When FeIr5Al6 [Cmmm, #65] is calculated with r2SCAN, the B_0 is 244 GPa.

When Zn4SeS3 [I-42m, #121] is calculated with r2SCAN, the B_0 is 75 GPa.

We ran r2SCAN on Zr2Te3 [R-3] and found that its B_0 is 54 GPa.

When Ag2CuSbSe4 [I-42m] is calculated with r2SCAN+rVV10, the B_0 is 57 GPa.

When Nd2Ru3Pd [R-3m, #166] is calculated with r2SCAN, the B_0 is 152 GPa.

When Cu13Si2 [P-1, #2] is calculated with r2SCAN+rVV10, the B_0 is 170 GPa.

We ran r2SCAN on Li5Ba3Cd2 [P4/mbm, #127] and found that its B_0 is 15 GPa.

We ran r2SCAN on RuTa2O7F [Cmmm] and found that its B_0 is 240 GPa.

When Mg2HgZnS4 [I-42m, #121] is calculated with r2SCAN+rVV10, the B_0 is 66 GPa.

We ran r2SCAN+rVV10 on La3CuSnSe7 [P63] and found that its B_0 is 55 GPa.

When Th2Fe17 [R-3m, #166] is calculated with r2SCAN, the B_0 is 139 GPa.

When Sc5BSe4 [I4/m, #87] is calculated with r2SCAN+rVV10, the B_0 is 88 GPa.

We ran r2SCAN+rVV10 on Sc3Ga4 [Immm, #71] and found that its B_0 is 86 GPa.

We ran r2SCAN on Sr2P [R-3m, #166] and found that its B_0 is 17 GPa.

When Mn3Ga2O8 [C2/m, #12] is calculated with r2SCAN+U, the B_0 is 122 GPa.

We ran r2SCAN on Sc3HfSi8 [Pmm2] and found that its B_0 is 102 GPa.